Computed values

According to r2SCAN, VIr5 in Cmmm, No. 65 has a DOS within ~0.2 eV of E_F of 0.611 states/eV per atom.